When HfTiSe4 in P2_1/c, No. 14 (at 6 GPa) is calculated with LDA (remark: doubtful: it includes the strain energy of another functional's geometry), the enthalpy difference with respect to the R-3m structure is -103.5 meV per atom.
When NiCl2 in P-3m1, No. 164 (at 3 GPa) is calculated with LDA (remark: doubtful: it includes the strain energy of another functional's geometry), the enthalpy difference with respect to the R-3m structure is -1.54 meV per atom.